{"compound": "Sr₃P₂O₈(0001) (R-3m)/BeAl₂O₄(100) (Pnma) interface", "method": "r2SCAN+rVV10 with HSE06 band edges", "hole barrier from the film into the substrate [eV]": -0.04, "electron barrier from the substrate into the film [eV]": -0.92}
{"compound": "LaB₆(111) (Pm-3m) on top of YGe₃(001) (Cmcm)", "method": "r2SCAN+rVV10", "ideal work of separation [J/m^2]": 1.39, "shortest nearest-neighbour distance across the interface [Å]": 2.11, "ΔΦ (film relative to the substrate) [eV]": -0.37}